When trigonal MoHf2Se3Te3 (space group P3m1) (lattice fixed to that of MoW2Se3Te3) is calculated with r²SCAN+rVV10, the average distance from each atom to its closest neighbor is 2.666 Å and the average of the 6 shortest interatomic distances from the Hf site is 2.659 Å.

We ran DFT (r2SCAN) on hexagonal BaPb5 (space group P6/mmm) (lattice fixed to that of BaSn5) and found that its average distance from each atom to its closest neighbor is 3.263 Å and its mean first-shell distance at the Pb site is 3.309 Å.

We ran DFT (r2SCAN) on orthorhombic GeSi4C (space group Imm2) (uniaxial [010] strain of +2.4%, laterally clamped) and found that its average distance from each atom to its closest neighbor is 2.088 Å, its shortest Si–neighbor distance in the first coordination shell is 1.914 Å and its longest center-to-vertex distance in the Si coordination polyhedron is 2.429 Å.

When orthorhombic VC (space group Cmcm) (lattice fixed to that of VB) is calculated with DFT (PBEsol), the average distance from each atom to its closest neighbor is 2.033 Å and the average of the 2 shortest interatomic distances from the C site is 2.076 Å.

We ran DFT (r2SCAN) on orthorhombic Mn3Nb2Ru3 (space group Cmmm) (lattice fixed to that of Nb2V3Ru3) and found that its average distance from each atom to its closest neighbor is 2.654 Å and its mean first-shell distance at the Mn site is 2.802 Å.

We ran DFT (r2SCAN) on SrPdCuZn (space group R3m) (on the lattice of SrNiCuZn) and found that its average distance from each atom to its closest neighbor is 2.608 Å and its average of the 6 shortest interatomic distances from the Pd site is 2.541 Å.

When orthorhombic C3Se2 (space group Cmce) (lattice fixed to that of C3S2) is calculated with r²SCAN+D3(BJ), the average distance from each atom to its closest neighbor is 1.443 Å and the mean first-shell distance at the Se site is 1.697 Å.

We ran DFT (r2SCAN) on MnBeSe2 (space group I-42d) (on the lattice of MgBeSe2) and found that its average distance from each atom to its closest neighbor is 2.339 Å and its average of the 4 shortest interatomic distances from the Mn site is 2.555 Å.

When In2Ga2PSb3 (space group P3m1) (on the lattice of In2Ga2AsSb3) is calculated with DFT (r2SCAN), the average distance from each atom to its closest neighbor is 2.673 Å and the average of the 4 shortest interatomic distances from the P site is 2.608 Å.

When UIrSi (space group Pnma) (+1.5% biaxial strain in the (001) plane, other dimensions held) is calculated with DFT (PBEsol), the average distance from each atom to its closest neighbor is 2.606 Å, the shortest U–neighbor distance in the first coordination shell is 2.818 Å and the longest center-to-vertex distance in the U coordination polyhedron is 3.430 Å.

When monoclinic W2Se (space group C2/m) (lattice fixed to that of Nb2Se) is calculated with DFT (PBEsol), the average distance from each atom to its closest neighbor is 2.626 Å and the mean first-shell distance at the W site is 2.841 Å.

When monoclinic Cd3Hg2Se2Te3 (space group Cm) (+1.6% biaxial strain parallel to (001), zero out-of-plane strain) is calculated with DFT (r2SCAN), the average distance from each atom to its closest neighbor is 2.768 Å, the shortest Cd–neighbor distance in the first coordination shell is 2.672 Å and the longest center-to-vertex distance in the Cd coordination polyhedron is 2.852 Å.

When tetragonal InCuFe2S4 (space group I-42m) (lattice fixed to that of InCuFe2Se4) is calculated with DFT (PBEsol), the average distance from each atom to its closest neighbor is 2.406 Å and the average of the 4 shortest interatomic distances from the S site is 2.439 Å.

When monoclinic Hf2Mn (space group C2/m) (lattice fixed to that of Hf2Mo) is calculated with DFT (PBEsol), the average distance from each atom to its closest neighbor is 2.523 Å and the average of the 8 shortest interatomic distances from the Mn site is 2.796 Å.

We ran DFT (PBEsol) on BaEuAg2Cu2Ge4 (space group C222) (+2% uniaxial strain along [001], other dimensions held) and found that its average distance from each atom to its closest neighbor is 2.701 Å, its shortest Ge–neighbor distance in the first coordination shell is 2.502 Å and its longest center-to-vertex distance in the Ge coordination polyhedron is 2.596 Å.

When Pb2MnNSb (space group P4/mmm) (on the lattice of Pb2CaNSb) is calculated with DFT (r2SCAN), the average distance from each atom to its closest neighbor is 2.673 Å and the average of the 2 shortest interatomic distances from the Mn site is 2.387 Å.

We ran DFT (r2SCAN) on CdHgOTe (space group P-4) (+1.5% biaxial strain in the (001) plane, other dimensions held) and found that its average distance from each atom to its closest neighbor is 2.413 Å, its shortest Cd–neighbor distance in the first coordination shell is 2.219 Å and its longest center-to-vertex distance in the Cd coordination polyhedron is 2.251 Å.

When tetragonal LaMnGe (space group P4/nmm) (uniaxial [001] strain of +2%, laterally clamped) is calculated with DFT (PBEsol), the average distance from each atom to its closest neighbor is 2.665 Å, the shortest Mn–neighbor distance in the first coordination shell is 2.473 Å and the longest center-to-vertex distance in the Mn coordination polyhedron is 2.473 Å.

When cubic DyLi2Pb (space group Fm-3m) is calculated with DFT (PBEsol) (remark: doubtful), the average distance from each atom to its closest neighbor is 2.978 Å, the unit-cell parameter a is 6.878 Å and the average of the 8 shortest interatomic distances from the Li site is 2.978 Å.

We ran DFT (PBEsol) on tetragonal Rb2SrF2I2 (space group I4/mmm) (lattice fixed to that of Rb2CaF2I2) and found that its average distance from each atom to its closest neighbor is 2.838 Å and its average of the 4 shortest interatomic distances from the Sr site is 2.345 Å.

When cubic AgCr4MnSe8 (space group F-43m) (-2.4% biaxial strain parallel to (001), zero out-of-plane strain) is calculated with DFT (PBEsol), the average distance from each atom to its closest neighbor is 2.428 Å, the shortest Ag–neighbor distance in the first coordination shell is 2.465 Å and the longest center-to-vertex distance in the Ag coordination polyhedron is 2.465 Å.

We ran r²SCAN+rVV10 on α-MoO3 (space group Pnma) (+2.4% biaxial strain in the (010) plane, other dimensions held) and found that its average distance from each atom to its closest neighbor is 1.759 Å, its shortest O–neighbor distance in the first coordination shell is 1.675 Å and its longest center-to-vertex distance in the O coordination polyhedron is 1.948 Å.

When Cu2HPSe4 (space group P1) (on the lattice of Cu2HPS4) is calculated with DFT (PBEsol), the average distance from each atom to its closest neighbor is 2.026 Å and the mean first-shell distance at the Se site is 2.163 Å.

When monoclinic Hf2Ti2SnS10 (space group C2/m) (+2.4% biaxial strain parallel to (100), zero out-of-plane strain) is calculated with r²SCAN+D3(BJ), the average distance from each atom to its closest neighbor is 2.475 Å, the shortest Ti–neighbor distance in the first coordination shell is 2.397 Å and the longest center-to-vertex distance in the Ti coordination polyhedron is 2.530 Å.